Simulation summary

According to DFT-r2SCAN, Na2CeS3 [C2/m] has a F_vib including zero-point energy at 50 K of 31 meV per atom, a F_vib including zero-point energy at 100 K of 28 meV per atom, a F_vib including zero-point energy at 200 K of 10 meV per atom, a F_vib including zero-point energy at 298 K of -19 meV per atom, a F_vib including zero-point energy at 600 K of -151 meV per atom and a F_vib including zero-point energy at 1000 K of -385 meV per atom.

At the DFT-r2SCAN level, EuMgH4 [Cmc21] shows a phonon cutoff frequency of 1463 1/cm, a highest Γ-point LO phonon wavenumber of 1430 1/cm, a first moment of the normalized phonon density of states of 670 1/cm, a Debye temperature Θ_D based on the mean phonon frequency ⟨ω⟩ of 1285 K, a width of the widest forbidden frequency range between phonon bands of 82 1/cm and a phonon zero-point energy E_ZP of 124.6 meV per atom.

According to r2SCAN + SOC, p-type carriers in Ir2Ba3H12 [P-3m1] (remark: The holes are so heavy that they may hop rather than move in bands, which the calculation assumes) has a 300 K Seebeck coefficient when doped to 1e+18 carriers per cubic centimeter of 770 μV/K, a 300 K Seebeck coefficient when doped to 1e+19 carriers per cubic centimeter of 572 μV/K, a 300 K Seebeck coefficient when doped to 1e+20 carriers per cubic centimeter of 374 μV/K and a 300 K Seebeck coefficient when doped to 1e+21 carriers per cubic centimeter of 186 μV/K.

According to DFT-r2SCAN, Y4Sb3Te [Pmmm] has a highest phonon energy ħω_max of 22 meV.